We ran r2SCAN on cleavage through a sheet of Te on Cu sites in the (100) plane of Cu (space group Fm-3m) (3.92 Te per nm² or 1 per 4 primitive cells of the plane, neutral cell, cut between atomic planes 1.79 Å apart, with Te in the crystal before cleaving) and found that its net Bader charge of tellurium is -0.10 e, its shortest tellurium-copper distance is 2.527 Å and its elongation along the sheet normal is 0.42 Å. When a vacancy of S in zinc-blende ZnS (space group F-43m) (charge 0, atom: Zn with 3 S at 2.26 Å, 2.7 Å from the defect) is calculated with r2SCAN (remark: the vacancy's electrons may be shared out unevenly), the ground-state partial charge on zinc from Bader analysis is 0.89 e and the Bader charge difference Δq of Zn (defective minus pristine crystal) is -0.05 e. When an O atom (bonded to 2 In and 2 Zn; 2.81 Å from the defect) at an O vacancy holding one H (charge +1; as H on metal; the missing O was bonded to 3 In and 1 Zn; nearest metals In at 2.2 Å, In at 2.5 Å, Zn at 2.5 Å, In at 2.5 Å and In at 3.0 Å) in amorphous In-Ga-Zn oxide (In:Ga:Zn = 1:3:6) is calculated with LAK on r2SCAN geometries (remark: such values missed their lab check; a learned potential made the glass), the ¹⁷O C_Q is 3.33 MHz. We ran DD-r2SCAN on a Sb atom occupying a Zr lattice site (Sb_Zr) in baddeleyite (ZrO2) (total spin moment of 0 μB in the +1 charge state and 1 μB in the 0 charge state) (remark: one charge is never the lowest (negative U)) and found that its mass-weighted displacement ΔQ between charge states +1 and 0 is 2.62 amu^½ Å and its maximum displacement of any atom between the q = +1 and q = 0 geometries is 0.32 Å. When substitutional Cu on an Ga site near the amorphous Al2O3/amorphous InGa3Zn2O8 interface (within a-InGa3Zn2O8, 0.4 Å beyond interface 1, first shell of 4 O) is calculated with HSE06 (remark: one site in one model; a metastable level; the glass itself may hold the carrier; includes a wider rearrangement of the stack; not converged with the cell's size; its depth differs with its charge; includes rebonding), the vertical CTL (+3 → +2) referenced to the VBM of a-InGa3Zn2O8 is 1.78 eV, the ionic relaxation energy in charge state +2 after a vertical transition from charge state +3 is 1.22 eV and the mass-weighted displacement ΔQ between charge states +3 and +2 is 4.9 amu^½ Å. When N-terminated ε-TaN(10-11) with subsurface interstitial O (1.2 × 10¹⁴ O atoms/cm², most stable position down to a depth of 2.15 Å) is calculated with BEEF-vdW on rescaled rev-vdW-DF2 geometries (remark: the same calculation in rev-vdW-DF2 missed its lab check on pure metals; metastable, as a structure with a displaced host atom lies lower), the O absorption energy relative to H2O(g) − H2(g) (negative if exothermic) is 0.39 eV and the E − E(O on surface) is 2.64 eV. When the gas-phase dissociation Nb(tBu)Cl4⁻ → NbCl4⁻ + tBu is calculated with ωB97M-V//ωB97X-D3(BJ) (remark: not checked against measurements), the energy change on dissociation at 0 K is 1.39 eV. We ran r2SCAN+rVV10//rev-vdW-DF2 on the reaction SiH2Cl2* → SiHCl2* + H* on Si-terminated TaSi2(10-12) precovered with 3.9 N(CH3)2 per nm² (supercell area of 1.53 nm²) (remark: the same calculation in rev-vdW-DF2 missed its lab check on clean surfaces' barriers; the layer rearranges into a higher form than its reference, and a lower one may exist; getting through the layer probably has a higher barrier) and found that its E_TS relative to the gas-phase reactant is -0.15 eV. We ran TASK on r2SCAN+rVV10 geometries on 2H-WSe2 (P63/mmc) with Cl on 6.25% of the Se sites (2.0×10²¹ cm⁻³) (bulk layered crystal, periodic array of neutral dopants, at the undoped r2SCAN+rVV10 lattice, no spin-orbit coupling) (remark: not checked against measurements) and found that its shift of the lowest majority-spin component of the split CBM relative to the undoped CBM is -0.570 eV, its spectral weight carried by the lowest component of the split majority-spin conduction band edge is 15 %, its ΔE on doping (2nd-lowest sublevel of the split CB edge, majority spin) is -0.170 eV, its spectral weight of the second-lowest component of the split conduction band edge, spin majority is 50 %, its doping-induced shift of the third-lowest level into which the conduction band edge splits, majority spin is -0.098 eV and its w_3 of the split conduction band minimum (majority spin) is 11 %. We ran LC-ωPBE-D3(BJ)/SMD//B3LYP-D4 on HO2⁻ attack on the Ti-N bond of TiF3-NHTi(OH)3 in water, with the O-O bond of HO2⁻ kept intact (cluster model of an oxidised Ti nitride surface) (1 M etchant, 3 more waters treated explicitly, bond from the metal to the incoming group forms first) (remark: this method missed its lab check; the change with temperature is unreliable; the metal has fewer neighbors than in many solids, so may react far more easily than its film; the metal may hold too few waters; ωB97M-V's barriers on metals are below measured ones; forms with a further bridge, which can be much lower, were left out) and found that its log10 of the per-bond transition state theory rate in s⁻¹ at 80 °C in 1 M etchant is 8.5. When the initially bare bixbyite In2O3(111) surface at hydrogen coverage of 6.8 atoms nm⁻² (1.78 nm² supercell) is calculated with r2SCAN+rVV10 (remark: a rebuilt layer, which a real surface needn't reach; electrons probably enter the slab's conduction band, so it's sensitive to the cell and method), the shift of the vacuum level from the unmodified surface, relative to the potential deep in the slab is -1.18 eV. When Al on Si's site next to a vacancy of O in α-quartz SiO2 (space group P3221) (net spin 1 μB at charge 0 and 0 μB at charge -1) is calculated with DD-r2SCAN (remark: one charge is never the lowest (negative U); such values missed their lab check), the reorganization energy in charge state 0, from the optimized geometry of charge state -1 is 1.95 eV, the Huang–Rhys factor S for relaxation in charge state 0 from the geometry of charge state -1 is 50, the effective phonon energy ħΩ in charge state 0, along the 0/-1 configuration coordinate is 34 meV, the reorganization energy in charge state -1, from the optimized geometry of charge state 0 is 2.33 eV, the Huang–Rhys factor S for relaxation in charge state -1 from the geometry of charge state 0 is 41 and the effective phonon energy ħΩ in charge state -1, along the 0/-1 configuration coordinate is 52 meV.